Calculated properties

r²SCAN run on GaSnZnOx glass (Ga:Sn:Zn = 39:39:22) (remark: a learned potential made the glass) finished: dielectric constant κ (static) = 13.8
r²SCAN run on Ge–Te–Se glass (37 at.% Ge, 13 at.% Te and 50 at.% Se) (remark: a learned potential made the glass) finished: dielectric constant κ (static) = 12.7
r²SCAN with HSE06's shift run on Ge–Sb–S glass (5 at.% Ge, 58 at.% Sb and 37 at.% S) (remark: a learned potential made the glass) finished: refractive index (1550 nm) = 4.308
r²SCAN run on SiBaOx glass (Si:Ba = 73:27) (remark: a learned potential made the glass) finished: dielectric constant κ (static) = 7.29
r²SCAN+rVV10 run on Ge–As–Te glass (35 at.% Ge, 33 at.% As and 32 at.% Te) (remark: a learned potential made the glass) finished: density (d) = 5.288 g/cm3, E-modulus = 32.7 GPa, mean coordination number (MCN) = 3.04, average bond length = 2.573 angstrom, energy of formation = 0.0851 eV per atom
r²SCAN+rVV10 run on GaLaTeOx glass (Ga:La:Te = 23:22:55) (remark: a learned potential made the glass) finished: density (d) = 5.531 g/cm3, E-modulus = 51.7 GPa, cation coordination number (mean) = 4.83, average bond length = 2.131 angstrom, energy of formation = -1.87 eV per atom
r²SCAN+rVV10 run on Si-Zr-O-N glass (cation ratio Si:Zr = 78:22, N/(N+O) = 0.29) (remark: a learned potential made the glass) finished: density (d) = 3.240 g/cm3, E-modulus = 123 GPa, cation coordination number (mean) = 4.37, average bond length = 1.795 angstrom, energy of formation = -2.46 eV per atom
r²SCAN with HSE06's shift run on Ga–As–Se–S glass (30 at.% Ga, 25 at.% As, 14 at.% Se and 31 at.% S) (remark: a learned potential made the glass) finished: refractive index (1550 nm) = 2.762
r²SCAN with HSE06's shift run on amorphous Sn72Zn28 oxide (remark: a learned potential made the glass) finished: refractive index (633 nm) = 2.085
r²SCAN with HSE06's shift run on Ge–Te–S glass (29 at.% Ge, 47 at.% Te and 24 at.% S) (remark: a learned potential made the glass; this method failed a lab check: Tauc gap, between like materials) finished: computed Tauc gap = 0.806 eV
r²SCAN with HSE06's shift run on amorphous La39Nb33Ti28 oxide (remark: a learned potential made the glass) finished: computed Tauc gap = 4.40 eV, refractive index (633 nm) = 2.167
r²SCAN with HSE06's shift run on Si0.696C0.217N0.087:H glass (8 at.% H, density 2.433 g/cm³) (remark: a learned potential made the glass; this method failed a lab check: refractive index) finished: refractive index (633 nm) = 3.435
r²SCAN with HSE06's shift run on HfTiYOx glass (Hf:Ti:Y = 50:30:20) (remark: a learned potential made the glass) finished: computed Tauc gap = 4.52 eV, refractive index (633 nm) = 2.136
r²SCAN+rVV10 run on In-Sn-Zn-O glass (cation ratio In:Sn:Zn = 59:21:20) (remark: a learned potential made the glass) finished: density (d) = 6.629 g/cm3, E-modulus = 112 GPa, cation coordination number (mean) = 5.45, average bond length = 2.115 angstrom, energy of formation = -1.73 eV per atom
r²SCAN with HSE06's shift run on Sb–Te glass (47 at.% Sb and 53 at.% Te) (remark: a learned potential made the glass; this method failed a lab check: Tauc gap, between like materials) finished: computed Tauc gap = 0.561 eV
r²SCAN run on Si-Y-Mg-Ti-O-N glass (cation ratio Si:Y:Mg:Ti = 44:28:20:8, N/(N+O) = 0.36) (remark: a learned potential made the glass) finished: ΔEf = -2.49 eV per atom
r²SCAN with HSE06's shift run on AlHfLaOx glass (Al:Hf:La = 45:38:17) (remark: a learned potential made the glass) finished: computed Tauc gap = 5.87 eV, refractive index (633 nm) = 1.906
r²SCAN+rVV10 run on ZnGaWOx glass (Zn:Ga:W = 68:23:9) (remark: a learned potential made the glass) finished: density (d) = 5.785 g/cm3, E-modulus = 90.3 GPa, cation coordination number (mean) = 4.40, average bond length = 1.950 angstrom, energy of formation = -1.78 eV per atom
r²SCAN with HSE06's shift run on amorphous Ge34Te45Se21 (remark: a learned potential made the glass; this method failed a lab check: Tauc gap, between like materials) finished: computed Tauc gap = 0.617 eV
r²SCAN+rVV10 run on InSiZnHfOx glass (In:Si:Zn:Hf = 37:28:27:8) (remark: a learned potential made the glass) finished: density (d) = 5.533 g/cm3, E-modulus = 101 GPa, cation coordination number (mean) = 4.88, average bond length = 1.998 angstrom, energy of formation = -2.31 eV per atom
r²SCAN+rVV10 run on amorphous C50H50 at 2.073 g/cm³ (remark: a learned potential made the glass) finished: E-modulus = 200 GPa, mean coordination number (MCN) = 3.70, average bond length = 1.498 angstrom, energy of formation = 0.143 eV per atom, hydrostatic pressure = 21 GPa
r²SCAN run on SiCN glass (atomic ratio Si:C:N = 36:29:35, density 2.756 g/cm³) (remark: a learned potential made the glass) finished: dielectric constant κ (static) = 9.41
r²SCAN+rVV10 run on GeTiAlTeOx glass (Ge:Ti:Al:Te = 25:12:7:56) (remark: a learned potential made the glass) finished: density (d) = 4.903 g/cm3, E-modulus = 55.7 GPa, cation coordination number (mean) = 4.29, average bond length = 1.890 angstrom, energy of formation = -1.63 eV per atom
r²SCAN+rVV10 run on amorphous As30Ge17Se36Te17 (remark: a learned potential made the glass) finished: density (d) = 4.649 g/cm3, E-modulus = 18.7 GPa, mean coordination number (MCN) = 2.65, average bond length = 2.482 angstrom, energy of formation = -0.0398 eV per atom
r²SCAN with HSE06's shift run on amorphous Zn52Ga22Si20In6 oxide (remark: a learned potential made the glass) finished: refractive index (633 nm) = 1.836
r²SCAN with HSE06's shift run on Si-Al-O-N glass (cation ratio Si:Al = 59:41, N/(N+O) = 0.29) (remark: a learned potential made the glass) finished: computed Tauc gap = 5.66 eV, refractive index (633 nm) = 1.720
r²SCAN run on Ge–Sb–Se glass (13 at.% Ge, 40 at.% Sb and 47 at.% Se) (remark: a learned potential made the glass) finished: dielectric constant κ (static) = 29.3
r²SCAN run on Zn-doped SnO2 glass (21 cation % Zn) (remark: a learned potential made the glass) finished: dielectric constant κ (static) = 13.7
r²SCAN run on amorphous Co90Ta10 (remark: a learned potential made the glass) finished: density (d) = 10.18 g/cm3, mean coordination number (MCN) = 12.5, average bond length = 2.549 angstrom, energy of formation = 0.0840 eV per atom
r²SCAN with HSE06's shift run on Ge–As–Te glass (22 at.% Ge, 31 at.% As and 47 at.% Te) (remark: a learned potential made the glass) finished: refractive index (1550 nm) = 4.354
r²SCAN+rVV10 run on amorphous Ge18Sb12As8Se62 (remark: a learned potential made the glass) finished: density (d) = 4.463 g/cm3, E-modulus = 14.6 GPa, mean coordination number (MCN) = 2.59, average bond length = 2.464 angstrom, energy of formation = -0.173 eV per atom
r²SCAN run on amorphous In52Sn29W19 oxide (remark: a learned potential made the glass) finished: dielectric constant κ (static) = 15.7